| formula | symmetry | system | functional | result |
|---|---|---|---|---|
| Hf4Sn2CN | P-3m1 | - | PET-OMat-S (machine-learned potential) | mean atomic volume 17 Å³ per atom |
| WSSe | - | sheet, -2% biaxial strain in its plane | GGA-PBE | E_strained − E_unstrained 12.61 meV per atom; average in-plane stress (tensile positive) -3.416 N/m |